First-principles data

| Compound | Symmetry | measured | Theory | Remark | Zone-centre transverse optical phonon frequency [cm-1] |
|---|---|---|---|---|---|
| zinc blende AsIn | - | zone-centre TO phonon = 220 cm⁻¹ (zincblende) | r2SCAN+D4 | - | 213 |
| 1T-PtS2 | - | - | HSE | it relaxed far from the starting structure; the highest polar mode's | 347 |
| Mg2Si (magnesium silicide) | Fm-3m, #225 | zone-centre TO phonon = 278 cm⁻¹ (infrared absorption maximum) | r2SCAN+rVV10 | - | 287 |
| rock salt FK | - | zone-centre TO phonon = 190 cm⁻¹ (cubic) | SCAN | - | 199 |